Simulation summary

Within GGA-PBEsol, diffusion of the interstitial B along the Σ5 (310)[001] symmetric tilt grain boundary in θ-CuAl2 (remark: not checked against measurements; some host atoms leave their sites in the lowest form) is found to have an energy change on moving the defect from bulk CuAl2 to the boundary (negative if energetically favourable) of -0.35 eV.

The ligand transfer F* + AlCl(CH3)2 → CH3* + AlFCl(CH3), which hands CH3 to a top Hf atom (originally bonded to 5 F and 3 O) on fluorinated monoclinic HfO2(-111), with 18.3 F per nm² (1.31 nm² cell) was studied in HSE06-D3(BJ)//r²SCAN+rVV10 (remark: not checked against measurements; other bonds change too; the starting site has a lower form; the surface is metastable, as it has a lower form), where its ΔE_reaction, most strongly bound state found to noninteracting products equals 2.17 eV.

Within G0W0@ωB97X-D3(BJ)//ωB97X-D3(BJ), gaseous LaCl2(NEtMe) (name: dichloro(ethylmethylamido)lanthanum) (remark: not checked against measurements) is found to have a BE of occupied level 13 (levels counted from the highest, degeneracies grouped) of 15.9 eV, a BE of occupied level 14 (levels counted from the highest, degeneracies grouped) of 16.2 eV, a BE of occupied level 15 (levels counted from the highest, degeneracies grouped) of 19.4 eV, a BE of occupied level 16 (levels counted from the highest, degeneracies grouped) of 21.6 eV, a BE of occupied level 17 (levels counted from the highest, degeneracies grouped) of 22.9 eV and a BE of occupied level 18 (levels counted from the highest, degeneracies grouped) of 24.2 eV.

Within r²SCAN+rVV10, the band of the Ge-H stretch of GeH bonded to three Ge (one mode per cell) at the reacting site before the step S-H* + MoO2Cl2 → S-MoO2Cl* + HCl on Ge(100)-(2×1):H,SH (one of each per dimer, SH at the same end of every dimer in a row) (in-plane cell area of 1.3 nm²) is found to have an average bond length for the stretching mode of 1.542 angstrom and a longitudinal Cartesian force constant between the bonded atoms of 15.1 eV/Å².

the elementary step NH3(ads) + I(ads) → NH2(ads) + HI(ads) on NiSi(010) (Ni/Si termination, axes b < a < c) was studied in rev-vdW-DF2 (remark: this method missed its lab check), where its activation energy relative to the separately adsorbed reactants equals 1.59 eV.

Vanadium replacing Zr in monoclinic ZrO2 (charge +2, spin 1/2, about C1 symmetry, nucleus: Zr with 7 O at 2.01 to 2.32 Å, 2.15 Å from the atom with the most spin) was studied in HSE (remark: hardly checked against measurements for such a metal; a lower, rearranged state exists; the isotropic part lacks core polarization), where its ⁹¹Zr dipolar hyperfine term T (A∥ = a_iso + 2T) equals 0.51 MHz.

Co at the Σ3 (112)[1-10] symmetric tilt grain boundary in fcc Ir (1.38 solute atoms per nm²) was studied in r²SCAN (remark: this method missed its lab check), where its segregation energy at the most stable site, relative to the most stable site in bulk Ir (negative = bound) equals -0.10 eV.

An O atom (bonded to 3 Ga; 3.62 Å from the defect) at interstitial H (charge -1; as H on metal; nearest metals In at 1.9 Å, In at 2.0 Å, Ga at 3.0 Å, Ga at 3.2 Å and In at 3.4 Å) in In-Ga-Zn oxide (amorphous, 2:3:1 metal atomic ratio) was studied in HSE06 on r²SCAN geometries (remark: such values missed their lab check; a learned potential made the glass; the structure isn't a minimum in HSE06; usually not the lowest form at this charge), where its ¹⁷O C_Q equals 6.01 MHz.

The reaction Sn* + 4 F* + 2 H2O(g) → Sn vacancy + SnF2(OH)2(g) + 2 HF(g) at a top Sn atom (originally bonded to 6 F) on SnF4 (001) (surface area of 1.65 nm² per cell) was studied in RPBE//r²SCAN+rVV10 (remark: r2SCAN+rVV10 missed its lab check on which materials etch), where its overall reaction energy per removed atom equals 1.95 eV.

Within r²SCAN with HSE06 band edges, Fe at an interstitial site (Fe_{i}) in magnesium zinc selenide MgZn3Se4 (P-43m) (ordered alloy) (remark: a lower state may be missing) is found to have a ZPL position for electron capture by a center of charge +2 of 1.57 eV, a Franck-Condon shift d_FC for capture of an electron by a center of charge +2 of 0.42 eV and an emission FWHM at 300 K for electron capture in charge state +2 of 0.35 eV.

O replacing N complexed with Si replacing Al (O_{N}–Si_{Al}) in 2H-AlN (charge +1, spin 1/2, about Cs symmetry, nucleus: Al with 4 N at 1.87 to 1.90 Å, 6.38 Å from the atom with the most spin, mean of 2 alike) was studied in HSE (remark: this charge is never the stable one; rough, as it's sensitive to the k-mesh; the isotropic part lacks core polarization), where its isotropic ²⁷Al HFCC equals 5.72 MHz and its ²⁷Al anisotropic hyperfine constant b (A∥ = a + 2b) equals -0.13 MHz.

Within PBE0-D4//rev-vdW-DF2, solid Zr2(acac)2(OiPr)6 (molecular crystal, SG P-1, 1 f.u./primitive cell) (remark: the same calculation in rev-vdW-DF2 missed its lab check on differences between like compounds; melting and decomposition are ignored; this method overstates metal-organics' vapor pressures, on average over tenfold; the volume may be wrong, to judge by measurements) is found to have a log10 of the vapor pressure in Pa at 25 °C of -0.9.

interstitial H in amorphous In-Ta oxide (In:Ta = 5:1) (mean over sites) was studied in r²SCAN (remark: a learned potential made the glass; not checked against measurements; the RPA puts such levels lower in energy; single trapped electrons weren't searched, and may be lower in hybrids; some of its traps are shallow in r2SCAN, and may ionise in a larger cell), where its (1-/1+) transition level below the conduction band equals -0.69 eV and its position of the +1/-1 charge-state transition below the conduction band bottom, once each charge state has taken any downhill hop equals -0.74 eV.

Ta at an interstitial site (Ta_{i}) in Ge4SeS3 (P-1) (ordered alloy) was studied in r²SCAN+rVV10 with HSE06 band edges (remark: a lower state may be missing; a charge may not be stable; unreliable, as a larger cell changes the relaxation energy greatly), where its Franck-Condon shift d_FC for capture of an electron by a center of charge +2 equals 0.08 eV.

the gas-phase abstraction Rh(CH3NC(CH3)NCH3)(CO)2 + Br → Rh(CH3NC(CH2)NCH3)(CO)2 + HBr (Me-amd: N,N'-dimethylacetamidinate) was studied in r²SCAN-D4//ωB97X-D3(BJ) (remark: the same calculation in ωB97M-V missed its lab check on transition metals' reaction enthalpies), where its heat of reaction ΔH at 298 K equals 12.7 kJ/mol.

Within HISS + transition-state theory with a kT/h prefactor, a normal Si-Si bond near the SiO2/Si0.5Ge0.5(001) interface (relaxed Si0.5Ge0.5) (0.7 Å into the Si0.5Ge0.5 from interface 2, total charge +1, reaction: Si-H-Si → Si-Si + H on a nearby anion) (remark: one path at one site in one model; not checked against measurements) is found to have a common logarithm of the forward rate coefficient in s⁻¹, with zero-point correction, at 125 °C of -12.4 and a common logarithm of the forward rate coefficient in s⁻¹, with zero-point correction, at 400 °C of -1.8.

Within harmonic transition-state theory on optB88-vdW//rev-vdW-DF2, the reaction Ru(CH3)Cp(CO)2* → Ru(CH2)Cp(CO)2* + H* on Ru(0001) precovered with 10.1 O per nm² (1.59 nm² cell) (remark: the same calculation in rev-vdW-DF2 missed its lab check on clean surfaces' barriers; may be too fast, as any rise to the separated fragments isn't counted) is found to have a log10 of the forward rate constant in s⁻¹ at 200 °C of 1.9, a log10 of the forward rate constant in s⁻¹ at 300 °C of 4.2 and a log10 of the forward rate constant in s⁻¹ at 400 °C of 5.8.

Within HISS, Si on Al's site near the interface of Al2O3 on Si(001) (1.6 Å from the lower Si(001) interface (interface 2) into the amorphous Al2O3, bonded to 4 O atoms) (remark: one site in one model; one charge is only metastable; the glass itself may hold the carrier; the same calculation in HSE06 missed its lab check) is found to have a (+1/-1) charge transition level above the Si VBM of 1.86 eV.

Within r²SCAN+rVV10 on rescaled rev-vdW-DF2 geometries, Cu substituted for one N atom 2.1 Å below the TiN(100) surface (remark: the same calculation in rev-vdW-DF2 missed its lab check on pure metals) is found to have an E_f(Cu_N) with μ_Cu from bulk Cu and μ_N = E(NH3, g) − 3/2 E(H2) of 5.77 eV.

Within DFT-LDA, polar orthorhombic (Pca21) ZrO2 with Sr on 6.25% of the cation sites and compensating vacancies on 3.12% of the O sites ((001) film at -2% biaxial strain, one quasi-random Zr30Sr2O62 cell, uniform polarization reversal with oxygen crossing the cation planes, through Pbcm) (remark: not checked against measurements) is found to have a ferroelectric switching barrier of 104.9 meV per formula unit, an end-point energy difference of the switching path (final minus initial) at fixed dopant arrangement of 0.0 meV per formula unit and a P_s = ΔP/2 along the c axis of 62.4 μC/cm2.

H2* → 2 H* on CHC-precovered Rh(111) (4.0 CHC/nm²) (in-plane cell area 1.01 nm²) was studied in harmonic transition-state theory on r²SCAN+rVV10//rev-vdW-DF2 (remark: the same calculation in rev-vdW-DF2 missed its lab check on clean surfaces' barriers; the surface itself rearranges; the slab's lower magnetic state isn't used), where its log₁₀(k_−1/s⁻¹), reverse step, per site with θ = 1 for each reacting adsorbate, T = 300 °C equals 5.9 and its log10 of the reactive sticking coefficient at 300 °C, neglecting site blocking by the layer equals 0.0.

Within HSE06 on r²SCAN geometries, an O atom (bonded to 3 Zn; 3.69 Å from the defect) at interstitial H (charge -1; as a hydroxyl; nearest metals Zn at 2.5 Å, Ga at 2.5 Å, Zn at 2.6 Å, Zn at 2.7 Å and Zn at 3.0 Å) in gallium zinc oxide (amorphous, 1 Ga per 2 Zn) (remark: such values missed their lab check; a learned potential made the glass; metals trap two of the electrons, and in HSE06 such forms are almost never as stable as charge +1; includes a lasting rearrangement of the glass) is found to have a ¹⁷O C_Q of 5.26 MHz.

Within HSE, Pt replacing Ga (Pt_{Ga}) in cubic GaP (total spin moment of 2 μB in the +1 charge state and 3 μB in the 0 charge state) (remark: the spin is unsure; such barriers missed their lab check, and real ones can be far lower) is found to have a ΔE_b for h⁺ capture (Marcus), initial charge state 0 of 0.05 eV.

Within HSE06 on r²SCAN+rVV10 geometries, polar o-HfO2 with 6.25% of the cations replaced by Er and 1.56% of the O sites left vacant as compensation (Hf30Er2O63 SQS (one configuration), (111) film strained biaxially by 0%, collective polarization reversal with role reversal of polar and spacer layers) (remark: not checked against measurements) is found to have a ferroelectric switching barrier of 62.1 meV per formula unit.

Within LAK on r²SCAN geometries, an O atom (of a hydroxyl; neighbours Ga at 1.92 Å (which has 4 O), Ga at 1.95 Å (5 O); H at 0.993 Å; 0.99 Å from the defect) at interstitial H (charge +1; as a hydroxyl; nearest metals Ga at 2.3 Å, Ga at 2.4 Å, Ga at 2.7 Å, Ga at 2.9 Å and Ga at 3.0 Å) in amorphous Ga-Zn oxide (Ga:Zn = 5:1) (remark: such values missed their lab check; a learned potential made the glass) is found to have a ¹⁷O C_Q of 5.83 MHz and an asymmetry η_Q of the quadrupole coupling tensor of 0.52.

Within HSE, Mn replacing In (Mn_{In}) in zinc-blende InP (F-43m) (total spin moment of 4 μB in the 0 charge state and 5 μB in the -1 charge state) (remark: depends on the cell's size) is found to have a total mass-weighted distortion ΔQ (0/-1) of 1.20 amu^½ Å and a largest single-atom relaxation between charge states 0 and -1 of 0.04 angstrom.

the gas-phase dissociative ionization e⁻ + SiMe2(NHtBu) → SiMe2⁺ + NHtBu + 2 e⁻ was studied in CCSD(T)//ωB97X-D3(BJ) (remark: not checked against measurements), where its thermodynamic threshold energy at 0 K equals 11.02 eV.

Within PBEsol ΔSCF on HSE06 geometries, an As atom (bonded to 1 H at 1.52 Å, 1 Ga at 2.45 Å and 2 In at 2.60 to 2.61 Å; bonded to the added H; 9.4 Å into the In0.5Ga0.5As from the other interface) at As on Ga's site with added H (charge +1; 8.8 Å into the In0.5Ga0.5As from the interface) in a stack of Al2O3 on the As-terminated In0.5Ga0.5As(001) surface (remark: atoms' shifts narrowly missed their lab check; one small model of the interface; the alloy is an ordered stand-in) is found to have an As 3d chemical shift relative to the same atom in the absence of the defect of 0.03 eV, an As 3d initial-state shift referenced to the same atom without the defect of -0.08 eV and a final-state component of the As 3d CLS vs. the same atom in the defect-free cell of 0.11 eV.

a bilayer of ZrSSe (S-Zr-Se from the bottom) on ZrS2 in AbC BaC stacking (sites lettered from the bottom, anions in capitals, strained to a common lattice) was studied in DFT-LDA (remark: not checked against measurements), where its valence-band maximum (VBM) vs. vacuum above the slab equals -5.886 eV and its vacuum-aligned CBM (top-side vacuum reference) equals -5.612 eV.

Within HISS, a Si dangling bond (backed by three N) with the Si replaced by B, near the interface of Si3N4 on the polar faces of GaN (depth 1.0 Å in a-Si3N4 from interface 2 with the N face (000-1) of GaN) (remark: one site in one model; shallow levels aren't counted) is found to have a defect charge q stable over the whole GaN bandgap of 0.00 e.

Within HSE, Ta replacing Ge (Ta_{Ge}) in argutite (GeO2) (total spin moment of 0 μB in the +1 charge state and 1 μB in the 0 charge state) is found to have a (0/1+) donor level above the valence band of 3.64 eV and a (0/1+) donor level below the conduction band of 0.13 eV.

The band of the O-H stretch of OH bonded to Si (one mode per cell) at the reacting site after the step O-HfCl3* + H → O-HfCl2* + HCl (earlier: HfCl4 binds at O-H and loses Cl as HCl) on hydroxylated (101) face of α-cristobalite SiO2 with 4.9 OH nm⁻² present as single silanols (in-plane cell area of 1.6 nm²) was studied in GGA-PBEsol (remark: such values missed their lab check in r2SCAN+rVV10; the product may have lower forms), where its ω_harm equals 3711 cm-1.